Simulation summary

Within LDA, the point defect Ge_Sb (3-fold site) in monoclinic Ba1 Sb3 (C2/m) (substituted fraction x = 1/24) (remark: doubtful: it includes the strain energy of another functional's geometry) is found to have a ΔE_sub of 0.13 eV.